First-principles data

* CsAg2I2Cl in P4/mmm: DD-r²SCANH with spin-orbit coupling calculated energy gap 3.46 eV